Simulation summary

| formula | space group | theory | result |
|---|---|---|---|
| VW$_2$Ir$_3$ | Pmmm, no. 47 | DFT (r2SCAN) | unscreened Drude plasma energy 6.60 eV; minimum principal-axis bare plasma energy ħω_p,min 6.31 eV; percentage of solar radiation absorbed by an opaque slab 38 %; visible light transmission (VLT) through a 10 nm film 13 %; energy width ΔE of the hyperbolic window 0.00 eV; average imaginary part of the interband relative permittivity (800–2500 nm) 23 |
| HfAuZn$_2$ | F$\bar{4}$3m, no. 216 | DFT (r2SCAN) | unscreened Drude plasma energy 5.57 eV; lowest plasmon frequency 13.71 eV; interband absorption edge 0.67 eV; plasmonic figure of merit −ε′/ε″ at 633 nm 0.21; percentage of solar radiation absorbed by an opaque slab 45 %; visible light transmission (VLT) through a 10 nm film 30 % |
| ScHf3S6 | C2/m | DFT (r2SCAN) | unscreened Drude plasma energy 4.11 eV; minimum principal-axis bare plasma energy ħω_p,min 3.43 eV; lowest plasmon frequency 20.58 eV; plasmonic figure of merit −ε′/ε″ at 633 nm 0.11; percentage of solar radiation absorbed by an opaque slab 56 %; visible light transmission (VLT) through a 10 nm film 76 % |
| BaC8 | Fddd | DFT (r2SCAN) | unscreened Drude plasma energy 4.51 eV; minimum principal-axis bare plasma energy ħω_p,min 1.43 eV; lowest plasmon frequency 3.33 eV; width of the transparent region above the plasmon frequency 0.38 eV; plasmonic figure of merit −ε′/ε″ at 633 nm 1.9; percentage of solar radiation absorbed by an opaque slab 38 % |
| MgAu$_2$Sn | Pm, no. 6 | DFT (r2SCAN) | unscreened Drude plasma energy 6.87 eV; minimum principal-axis bare plasma energy ħω_p,min 6.44 eV; lowest plasmon frequency 11.19 eV; plasmonic figure of merit −ε′/ε″ at 633 nm 1.0; percentage of solar radiation absorbed by an opaque slab 22 %; visible light transmission (VLT) through a 10 nm film 20 % |
| La$_2$AuZn$_3$ | Fmmm, no. 69 | DFT (r2SCAN) | unscreened Drude plasma energy 3.78 eV; minimum principal-axis bare plasma energy ħω_p,min 3.65 eV; lowest plasmon frequency 12.22 eV; plasmonic figure of merit −ε′/ε″ at 633 nm 0.74; percentage of solar radiation absorbed by an opaque slab 34 %; visible light transmission (VLT) through a 10 nm film 33 % |
| LaAg8Al4 | I4/mmm | DFT (r2SCAN) | unscreened Drude plasma energy 4.62 eV; minimum principal-axis bare plasma energy ħω_p,min 4.43 eV; lowest plasmon frequency 8.34 eV; plasmonic figure of merit −ε′/ε″ at 633 nm 0.57; percentage of solar radiation absorbed by an opaque slab 33 %; visible light transmission (VLT) through a 10 nm film 27 % |
| FrZn$_3$F$_9$ | P6/mmm, no. 191 | DFT (r2SCAN) | unscreened Drude plasma energy 2.63 eV; minimum principal-axis bare plasma energy ħω_p,min 2.39 eV; lowest plasmon frequency 2.52 eV; width of the transparent region above the plasmon frequency 6.39 eV; plasmonic figure of merit −ε′/ε″ at 633 nm 0.84; percentage of solar radiation absorbed by an opaque slab 51 % |
| BaYSe$_2$ | R$\bar{3}$m, no. 166 | r2SCAN+rVV10 | unscreened Drude plasma energy 4.25 eV; minimum principal-axis bare plasma energy ħω_p,min 4.12 eV; lowest plasmon frequency 1.88 eV; width of the transparent region above the plasmon frequency 1.44 eV; percentage of solar radiation absorbed by an opaque slab 53 %; visible light transmission (VLT) through a 10 nm film 92 % |
| Ba$_2$Au$_4$Ga$_3$Ge | P$\bar{4}$m2, no. 115 | DFT (r2SCAN) | unscreened Drude plasma energy 4.08 eV; minimum principal-axis bare plasma energy ħω_p,min 2.61 eV; lowest plasmon frequency 11.03 eV; plasmonic figure of merit −ε′/ε″ at 633 nm 0.40; percentage of solar radiation absorbed by an opaque slab 35 %; visible light transmission (VLT) through a 10 nm film 25 % |
| Ca$_3$Ag$_2$Ge | P$\bar{3}$m1, no. 164 | DFT (r2SCAN) | unscreened Drude plasma energy 3.32 eV; minimum principal-axis bare plasma energy ħω_p,min 3.15 eV; lowest plasmon frequency 11.25 eV; plasmonic figure of merit −ε′/ε″ at 633 nm 0.49; percentage of solar radiation absorbed by an opaque slab 39 %; visible light transmission (VLT) through a 10 nm film 40 % |
| Mg$_5$Ni$_6$Si | Immm, no. 71 | DFT (r2SCAN) | unscreened Drude plasma energy 5.30 eV; minimum principal-axis bare plasma energy ħω_p,min 5.02 eV; lowest plasmon frequency 15.11 eV; plasmonic figure of merit −ε′/ε″ at 633 nm 0.39; percentage of solar radiation absorbed by an opaque slab 37 %; visible light transmission (VLT) through a 10 nm film 37 % |
| Pa6P2Te3S | C2/m | r2SCAN+rVV10 | unscreened Drude plasma energy 2.78 eV; minimum principal-axis bare plasma energy ħω_p,min 2.16 eV; lowest plasmon frequency 17.17 eV; percentage of solar radiation absorbed by an opaque slab 52 %; visible light transmission (VLT) through a 10 nm film 47 %; energy width ΔE of the hyperbolic window 0.00 eV |
| PrPdIn | P$\bar{6}$2m, no. 189 | DFT (r2SCAN) | unscreened Drude plasma energy 3.47 eV; minimum principal-axis bare plasma energy ħω_p,min 2.92 eV; lowest plasmon frequency 11.78 eV; percentage of solar radiation absorbed by an opaque slab 44 %; visible light transmission (VLT) through a 10 nm film 25 %; energy width ΔE of the hyperbolic window 0.00 eV |
| YMg5Au6 | P2/m | DFT (r2SCAN) | unscreened Drude plasma energy 6.22 eV; minimum principal-axis bare plasma energy ħω_p,min 5.68 eV; lowest plasmon frequency 10.35 eV; plasmonic figure of merit −ε′/ε″ at 633 nm 1.8; percentage of solar radiation absorbed by an opaque slab 18 %; visible light transmission (VLT) through a 10 nm film 30 % |
| Cu5SnGe | P4/mmm | DFT (r2SCAN) | unscreened Drude plasma energy 7.53 eV; minimum principal-axis bare plasma energy ħω_p,min 6.37 eV; lowest plasmon frequency 14.70 eV; plasmonic figure of merit −ε′/ε″ at 633 nm 0.48; percentage of solar radiation absorbed by an opaque slab 30 %; visible light transmission (VLT) through a 10 nm film 38 % |
| Hf$_4$C$_2$O | C2/m, no. 12 | DFT (r2SCAN) | unscreened Drude plasma energy 3.44 eV; minimum principal-axis bare plasma energy ħω_p,min 2.60 eV; lowest plasmon frequency 16.53 eV; percentage of solar radiation absorbed by an opaque slab 53 %; visible light transmission (VLT) through a 10 nm film 32 %; energy width ΔE of the hyperbolic window 0.00 eV |
| MgZr$_5$In$_6$ | C2/m, no. 12 | DFT (r2SCAN) | unscreened Drude plasma energy 2.87 eV; minimum principal-axis bare plasma energy ħω_p,min 2.29 eV; lowest plasmon frequency 13.99 eV; percentage of solar radiation absorbed by an opaque slab 46 %; visible light transmission (VLT) through a 10 nm film 25 %; energy width ΔE of the hyperbolic window 0.00 eV |
| Mg2Au3 | I4/mmm | DFT (r2SCAN) | unscreened Drude plasma energy 7.27 eV; minimum principal-axis bare plasma energy ħω_p,min 6.59 eV; plasmonic figure of merit −ε′/ε″ at 633 nm 1.7; percentage of solar radiation absorbed by an opaque slab 20 %; visible light transmission (VLT) through a 10 nm film 31 %; energy width ΔE of the hyperbolic window 0.00 eV |
| AgAu$_5$Zn$_6$ | Immm, no. 71 | DFT (r2SCAN) | unscreened Drude plasma energy 8.47 eV; minimum principal-axis bare plasma energy ħω_p,min 8.29 eV; plasmonic figure of merit −ε′/ε″ at 633 nm 1.2; percentage of solar radiation absorbed by an opaque slab 18 %; visible light transmission (VLT) through a 10 nm film 30 %; energy width ΔE of the hyperbolic window 0.00 eV |
| ScVSn | P4/nmm, no. 129 | DFT (r2SCAN) | unscreened Drude plasma energy 2.40 eV; lowest plasmon frequency 15.33 eV; percentage of solar radiation absorbed by an opaque slab 50 %; visible light transmission (VLT) through a 10 nm film 30 %; energy width ΔE of the hyperbolic window 0.00 eV; average imaginary part of the interband relative permittivity (800–2500 nm) 23 |
| Pt4GaAl | Cmcm | DFT (r2SCAN) | unscreened Drude plasma energy 3.64 eV; minimum principal-axis bare plasma energy ħω_p,min 3.18 eV; lowest plasmon frequency 18.70 eV; percentage of solar radiation absorbed by an opaque slab 40 %; visible light transmission (VLT) through a 10 nm film 20 %; energy width ΔE of the hyperbolic window 0.00 eV |
| Y$_5$Mg$_4$Ga | P4/mmm, no. 123 | DFT (r2SCAN) | unscreened Drude plasma energy 2.71 eV; minimum principal-axis bare plasma energy ħω_p,min 2.23 eV; lowest plasmon frequency 12.01 eV; plasmonic figure of merit −ε′/ε″ at 633 nm 0.11; percentage of solar radiation absorbed by an opaque slab 44 %; visible light transmission (VLT) through a 10 nm film 28 % |
| CaRhAs | I4$_1$md, no. 109 | DFT (r2SCAN) | unscreened Drude plasma energy 3.27 eV; minimum principal-axis bare plasma energy ħω_p,min 3.21 eV; lowest plasmon frequency 14.41 eV; plasmonic figure of merit −ε′/ε″ at 633 nm 0.23; percentage of solar radiation absorbed by an opaque slab 46 %; visible light transmission (VLT) through a 10 nm film 34 % |